First-principles data

When Co segregant at the Σ11 (332)[1$\bar{1}$0] STGB in fcc Cu (1 solute atom per 1.20 nm²) is calculated with DFT (r2SCAN) (remark: not checked against measurements), the free-surface segregation energy from a substitutional site in bulk Cu (negative if bound) (solute at its most stable site on either fracture surface) is 0.00 eV.